First-principles data

Formula, Space group, Case, Functional, Volume per atom [Å^3/atom]
W2Mo2S7Se, P3m1, -2% biaxial strain in the (0001) plane, SevenNet-l3i5+D3(BJ) (machine-learned potential), 17
hexagonal AlLa2O6Y, #187, -, DFT-r2SCAN, 15